Simulation summary

TaNbSi2C4 (P3m1) (1 + 1 superlattice) was studied in rSCAN, where its calculated band gap equals 0.0 eV.
Within HSE03, HgAs2 (I4122) is found to have a calculated band gap of 0.0 eV.
Within LDA (VWN), a two-dimensional structure of WS$_2$ (2L, parallel, top-layer S over bottom-layer W) is found to have a calculated band gap of 1.4 eV.
Within HSE06@PBE, a two-dimensional structure of MoSe$_2$ (bilayer, 0° twist, Se atop Se) is found to have a calculated band gap of 1.9 eV.
Be$_4$CuMg (#216) was studied in PBEsol, where its calculated band gap equals 0.0 eV.
Y$_3$GaC (#221) was studied in PBEsol, where its calculated band gap equals 0.0 eV.
Within HSE06@PBE, Zn2STe (P-4m2) is found to have a calculated band gap of 1.7 eV. Measurements on ZnS0.5Te0.5 (alloy) find a band gap of 2.36 eV.
Within r2SCAN+rVV10, a two-dimensional structure of GeBi$_2$SeTe$_3$ is found to have a calculated band gap of 0.9 eV.